* monoclinic Co4Mn2WMoP4 (Pm): DFT-r2SCAN (remark: doubtful: it includes the strain energy of another functional's geometry) mixing energy relative to WMnCo2P2 and MoMnCo2P2 in the Pmn21 structure -0.767 meV per atom